Q: What does r2SCAN+SOC give for a neutral Ga vacancy (site 2 of 2) in GaInP2 (space group Cm, #8) (32-atom supercell, referenced to the pure elements)?
A: The formation enthalpy is 4.9 eV.

Task: estimate the LDA result for Ni substituting for Ge in alpha-quartz GeO2 (space group P3121) (11.1% Ni).
Answer: total magnetization of the cell 4 μ_B and highest spin magnetic moment among all atomic sites 1.992 μ_B

Task: estimate the MS-PBEl result for a (100)-oriented surface of MgCaGe (space group Pnma, #62) (film 14.8 angstroms in thickness).
Answer: CBM depth below vacuum 1.8 eV

Task: estimate the r2SCAN result for a (001)-oriented film of Ni2PtCo3 (roughly 10 angstroms thick).
Answer: work function Φ 4.6 eV